DFT results

## Nb2Mo2CP3 [P3m1]
PET-MAD-S 1.6 (machine-learned potential) results
elastic constant C44: 168.7 GPa

## Ti3Nb3C4Si2 [P3m1]
SevenNet-l3i5 (machine-learned potential) results
elastic constant C44: 113.5 GPa
Poisson's ratio (Hill average): 0.282
longitudinal speed of sound in a polycrystal: 7.488 km/s
transverse speed of sound in a polycrystal: 4.124 km/s
elastic Debye temperature: 587.1 K

## BAlN2 [P-4m2]
PET-MAD-S 1.6 (machine-learned potential) results
elastic constant C44: 218.9 GPa

## WRu11 [R32]
GFN1-xTB (tight binding) results
elastic constant C44: 134.4 GPa